DFT results

Calculations on hexagonal antiperovskite Ba3BiN with r2SCANh yield a theoretical direct gap Eg^dir of 1.59 eV, a theoretical SOC-corrected band gap of 1.21 eV, a density ρ of 6.14 g cm⁻³ and a formation energy with respect to competing phases of -134 meV per atom. Calculations on dolomite-type MgSn(BO3)2 with HSE yield a theoretical direct gap Eg^dir of 6.00 eV, a theoretical SOC-corrected band gap of 5.90 eV, a density ρ of 4.51 g cm⁻³ and a formation energy with respect to competing phases of -6 meV per atom.